| formula | symmetry | system | method | remark | result |
|---|---|---|---|---|---|
| cubic hafnium mononitride | Fm-3m | Os impurity, element-rich limits at μ_i = μ_i(pure element) or where a vacancy formation energy reaches zero, other compounds neglected | PBEsol on r2SCAN geometries | not checked against measurements | equilibrium E_a for interstitial diffusion from the ground-state site, Hf-rich 6.04 eV; equilibrium E_a for interstitial diffusion from the ground-state site, N-rich 7.58 eV |
| CuCl(110) slab | - | ligand transfer Cl* + Zn(CH3)2 → CH3* + ZnCl(CH3), which hands CH3 to a top Cu atom (originally bonded to 3 Cl), 1.60 nm² supercell | HSE06-D3(BJ)//r2SCAN+rVV10 | not checked against measurements; the whole slab distorted, so it may not be the real surface | adsorption energy before reaction (negative if bound) -0.48 eV; reaction energy to the adsorbed products, referenced to the separated reactants, excluding desorption -0.26 eV; energy change of reaction at infinite separation of reactants and products, using the lowest-energy form of the surface found 0.15 eV |
| WBr5 adsorbed on Si-terminated tetragonal WSi2(112) precovered with 4.8 CH3 per nm² | - | 1.24 nm² cell | optB88-vdW//rev-vdW-DF2 | the same calculation in rev-vdW-DF2 missed its lab check on clean surfaces; the surface itself rearranges; the layer rearranges into a higher form than its reference, and a lower one may exist | E_ads (negative if bound) -0.77 eV; adsorption energy relative to that on the clean surface (positive = destabilized) 2.62 eV |
| transition state of the gas-phase ligand exchange Ti(N(CH3)2)4 + SiH2Cl2 → TiH(N(CH3)2)3 + SiHCl2N(CH3)2 | - | step 2 of the 2-step path with 2S+1 = 1 | ωB97X-D3(BJ) | - | magnitude of ν_imag 37 cm^-1; sum of Hirshfeld charges on the atoms of the first reactant 0.07 e |
| alpha-cristobalite SiO2 (101) surface, single silanol coverage 4.9 /nm² | - | reaction O-Ni(C5H5)* + H2O + H2O → O-Ni(OH)* + CpH + H2O (co-reactant's ligand exchange; following O-H* + NiCp2 → O-Ni(C5H5)* + CpH; the grafted Ni is bonded to one O of the surface), 1.63 nm² supercell | r2SCAN+rVV10 | not checked against measurements | coadsorption energy E_co-ads of both molecules before they react, negative if bound -1.77 eV; energy of the separated products relative to the separated reactants 0.79 eV; reaction energy at the most stable site found, from separated reactants to separated products 0.71 eV; reaction energy to the adsorbed product state, referenced to the separated reactants, before desorption -0.66 eV; energy cost of releasing both volatile products from the surface into the gas phase 1.45 eV |
| amorphous In-Zn oxide (In:Zn = 2:1) | - | Zn atom (bonded to 4 O at 1.88 to 2.06 Å), defect-free, quenched sample 8 | r2SCAN with semicore states | such values missed their lab check; a learned potential made the glass | electric quadrupole interaction constant C_Q(⁶⁷Zn) -23.3 MHz |
| unsupported (001) nanosheet comprising 6 cationic layers of t-HfO2 (P42/nmc) | - | reference cell for hkl: 3.6 × 3.6 × 5.2 Å, adsorbate loading per face: 1 NH3 per 25 Å² | r2SCAN+rVV10 | not checked against measurements; the film left that phase as it relaxed, and what it became depends on the search | cation interlayer relaxation Δd_1,2 vs. bulk (counted from the surface inward, top and bottom averaged) 3.3 %; cation interlayer relaxation Δd_2,3 vs. bulk (counted from the surface inward, top and bottom averaged) 3.3 %; cation interlayer relaxation Δd_3,4 vs. bulk (counted from the surface inward, top and bottom averaged) 3.1 % |
| oxygen-vacancy–nitrogen complex near the interface of m-HfO2(001) grown on a-SiO2 | - | located in the monoclinic-phase HfO2, 0.5 Å off interface #2 | r²SCAN | one site in one model; shallow levels aren't counted | equilibrium defect charge state for E_F at the monoclinic HfO2 VBM 2 e; stable charge with the Fermi level at the CBM of monoclinic HfO2 -1 e |
| protolytic elimination of CH4 from SiHCl(CH3)2 + H2 to form SiH2ClCH3 in the gas phase | - | - | transition-state theory with Eckart tunneling on r2SCAN-D4//ωB97X-D3(BJ) | the same calculation in ωB97M-V missed its lab check on rates | log10(k_∞/cm³ molecule⁻¹ s⁻¹) at 100 °C -48.8; log10(k_∞/cm³ molecule⁻¹ s⁻¹) at 200 °C -41.2; log10(k_∞/cm³ molecule⁻¹ s⁻¹) at 300 °C -36.2; log10(k_∞/cm³ molecule⁻¹ s⁻¹) at 400 °C -32.6 |
| protolytic elimination of CH3OH from Hf(CH3O)2(NH2)2 + NH3 to form Hf(CH3O)(NH2)3 in the gas phase | - | - | PW6B95-D3(BJ)//ωB97X-D3(BJ) | the same calculation in ωB97M-V missed its lab check on activation energies; the saddle lies below the separated products | enthalpy barrier at 298 K with respect to the free reactants on the singlet potential energy surface 26.7 kJ/mol |
| InGaZnO4 | P2/m | Al on Ga's site next to interstitial F, with its cations ordered, net spin 1 μB at charge 0 and 0 μB at charge -1 | DD-r2SCAN | such values missed their lab check | E(q = 0, R_eq of q = -1) − E(q = 0, R_eq of q = 0) 1.19 eV; Huang–Rhys factor S for relaxation in charge state 0 from the geometry of charge state -1 44; 1D effective phonon energy ħΩ, charge 0, 0/-1 CCD 23 meV; E(q = -1, R_eq of q = 0) − E(q = -1, R_eq of q = -1) 1.52 eV; Huang–Rhys factor S for relaxation in charge state -1 from the geometry of charge state 0 50; 1D effective phonon energy ħΩ, charge -1, 0/-1 CCD 27 meV |
| gas-phase ion-pair formation e⁻ + SeMe(NEt2) → Se(NEt2)⁺ + CH3⁻ + e⁻ | - | - | r2SCAN-D4//ωB97X-D3(BJ) | not checked against measurements | thermodynamic threshold energy at 0 K 9.55 eV |
| hydroxylated monoclinic ZrO2(-111) (bridging OH density 4.5 nm⁻²) | - | band of the O-H stretch of OH bonded to two Zr (one mode per cell) at the reacting site after the step O-H* + HfCl4 → O-HfCl3* + HCl, 1.3 nm² surface cell | rev-vdW-DF2 | the product may have lower forms | mean bond distance of the stretching bonds 0.978 Å |
| cubic trinickel silicide | Pm-3m | L1_2 structure, uniaxial tension along [100], all other stress components relaxed | RPBE | past the first instability in r2SCAN | true axial stress σ_t under 35% tensile strain 35.0 GPa; true axial stress σ_t under 37.5% tensile strain 34.1 GPa |
| M-phase (P21/c) ZrO2 (001) film with 6 layers of metal ions and vacuum on both sides | - | 2×1 cell, bare, 1 Be on Zr sites and 1 O vacancy per 54 Å² cell, dopants in the outermost cation layer | r2SCAN+rVV10 | not checked against measurements | mean effective coordination number (ECoN) of Be 2.9; average bond length around beryllium 1.553 Å; avg. Be partial charge (Bader) 1.72 e; d_min(Be–V_O) 2.78 Å; average bond vector change in regions remote from the dopants 0.01 Å |
| GaN:Sn (P63mc, [Sn] = 2.7×10²¹ cm⁻³, 6.25% of N sites) | - | periodic dopants in the neutral charge state, lattice vectors of the r2SCAN-relaxed undoped host, spin-orbit effects omitted | HSE06 on r2SCAN geometries | not checked against measurements | total magnetic moment per dopant 0.78 μB; Sn magnetic moment 0.27 μB; magnetic moment on the ligands of Sn 0.14 μB |